First-principles data

Calculations on Hf₇TaO₁₆ (P1) with r²SCAN0 yield a density of 10.27 g/cm³ and an energy above competing phases of 22 meV/atom. With B3LYP, we obtain for Cd₁₅InSe₁₆ (Im-3m) a density of 6.52 g/cm³ and an energy above competing phases of 227 meV/atom. Calculations on pyrite-type zinc diselenide with LDA yield a density of 6.31 g/cm³ and an energy above competing phases of 110 meV/atom. With r²SCAN, we obtain for Mg₂HgTe₃ (I-4m2) a density of 5.09 g/cm³, an energy above competing phases of 10 meV/atom and a cohesive energy of 2.55 eV/atom. Calculations on Ta2Te (P4/nmm) with vdW-DF-cx yield a density of 12.82 g/cm³, an energy above competing phases of -7 meV/atom and a states at Fermi level of 0.79 per eV per atom. Calculations on Pb₇CuGa₁₆Te₁₆Se₁₆ (C2) with GGA-PBEsol yield a density of 6.24 g/cm³ and an energy above competing phases of 40 meV/atom. With r²SCAN, we obtain for Ta2Ru3Cd (P4/mmm) a density of 13.39 g/cm³, an energy above competing phases of -32 meV/atom, a cohesive energy of 6.35 eV/atom and a states at Fermi level of 0.25 per eV per atom. Calculations on Cs₁₂Pb₁₁CrBr₂₄Cl₁₂ (P-1) with r²SCAN yield a density of 4.68 g/cm³, an energy above competing phases of 19 meV/atom and a cohesive energy of 3.08 eV/atom. Calculations on CrZr₃₁N₃₂ (Pm-3m) with r²SCAN yield a density of 7.21 g/cm³, an energy above competing phases of 29 meV/atom, a cohesive energy of 7.09 eV/atom and a states at Fermi level of 0.33 per eV per atom. Calculations on hexagonal YGaO3 (P63cm) with r²SCAN yield a density of 5.57 g/cm³, an energy above competing phases of 35 meV/atom and a cohesive energy of 6.06 eV/atom. With r²SCAN, we obtain for CaZr₂Ir₂ (I4/mmm) a density of 8.99 g/cm³, an energy above competing phases of 2 meV/atom, a cohesive energy of 6.32 eV/atom and a states at Fermi level of 0.70 per eV per atom. With r²SCAN, we obtain for SrMn2P2 (I4/mmm) a density of 4.36 g/cm³, an energy above competing phases of -123 meV/atom and a cohesive energy of 4.00 eV/atom. With r²SCAN, we obtain for LaSbO₄ (lanthanum orthoantimonate) (Cmc2₁) (no spin) a density of 6.59 g/cm³ and a cohesive energy of 5.54 eV/atom. Calculations on Sc₃Hf₅N₈ (R-3m) with GGA-PBEsol yield a density of 10.49 g/cm³, an energy above competing phases of -3 meV/atom and a states at Fermi level of 0.24 per eV per atom. Calculations on Er2SnI2 (R-3m) with HSE06+D3 yield a density of 7.22 g/cm³ and an energy above competing phases of 20 meV/atom. Calculations on Nb₂AuAl₃ (P6₃/mmc) with r²SCAN yield a density of 8.03 g/cm³, an energy above competing phases of -84 meV/atom, a cohesive energy of 5.03 eV/atom and a states at Fermi level of 0.28 per eV per atom. Calculations on Mg₃Ni₃MnO₈ (R-3m) with r²SCAN+U yield a density of 4.92 g/cm³ and an energy above competing phases of 7 meV/atom. Calculations on CaRhBi2 (Cmcm) with r²SCAN+rVV10 yield a density of 9.44 g/cm³, an energy above competing phases of 55 meV/atom, a cohesive energy of 3.82 eV/atom and a states at Fermi level of 0.30 per eV per atom. With r²SCAN, we obtain for RbNdS2 (R-3m) a density of 4.13 g/cm³ and an energy above competing phases of -170 meV/atom. With r²SCAN, we obtain for CaThNb2O8 (C2) a density of 6.22 g/cm³, an energy above competing phases of 1 meV/atom and a cohesive energy of 7.03 eV/atom. Experimentally, CaThNb2O8 (monoclinic, C2/c) has a density of 6.18 g/cm³ (powder). Calculations on Hg₂Cd₂ZnSe₅ (I-4m2) with r²SCAN+rVV10 yield a density of 6.60 g/cm³, an energy above competing phases of 23 meV/atom and a cohesive energy of 2.47 eV/atom. With r²SCAN, we obtain for SrCu₅Al₇ (Imm2) a density of 5.01 g/cm³, an energy above competing phases of 46 meV/atom, a cohesive energy of 3.84 eV/atom and a states at Fermi level of 0.23 per eV per atom. With r²SCAN, we obtain for AgCuGa2O4 (P-6m2) a density of 6.78 g/cm³, an energy above competing phases of 29 meV/atom and a cohesive energy of 4.41 eV/atom. Calculations on Rh₇Ir₃ (C2/m) with r²SCAN yield a density of 15.55 g/cm³, an energy above competing phases of 9 meV/atom, a cohesive energy of 5.96 eV/atom and a states at Fermi level of 1.13 per eV per atom. With r²SCAN, we obtain for Zr₄₈IrSi₁₅ (P1) a density of 6.26 g/cm³, an energy above competing phases of 32 meV/atom, a cohesive energy of 6.06 eV/atom and a states at Fermi level of 0.96 per eV per atom. Calculations on RuO₂ (ruthenia) (P4₂/mnm) with r²SCAN yield a density of 7.03 g/cm³, a cohesive energy of 5.19 eV/atom and a states at Fermi level of 0.38 per eV per atom. Measurements on it find a density of 7 g/cm³ and a cohesive energy of 5.02 eV per atom (heats of formation). Calculations on Hf2SiAs3 (P-4m2) with r²SCAN yield a density of 9.33 g/cm³, an energy above competing phases of 11 meV/atom and a states at Fermi level of 0.27 per eV per atom. With r²SCAN, we obtain for HfNb₂Mo (Immm) a density of 10.48 g/cm³, an energy above competing phases of 20 meV/atom, a cohesive energy of 6.27 eV/atom and a states at Fermi level of 1.02 per eV per atom. With r²SCAN, we obtain for InCl3 (C2/m) a density of 3.27 g/cm³, an energy above competing phases of -342 meV/atom and a cohesive energy of 2.97 eV/atom. Experimentally, InCl3 (C2/m) has a density of 3.46 g/cm³ (298 K) and a cohesive energy of 2.92 eV per atom (heats of formation). Calculations on AgZn₂Al₂ (R-3m) with r²SCAN yield a density of 6.24 g/cm³, an energy above competing phases of 27 meV/atom, a cohesive energy of 2.60 eV/atom and a states at Fermi level of 0.22 per eV per atom. With r²SCAN, we obtain for LiMg₆InO₈ (P4/mmm) a density of 4.27 g/cm³ and a cohesive energy of 5.00 eV/atom. Calculations on Sc₅S₃ (Pnma) with r²SCAN yield a density of 3.71 g/cm³, an energy above competing phases of 190 meV/atom, a cohesive energy of 5.03 eV/atom and a states at Fermi level of 0.54 per eV per atom.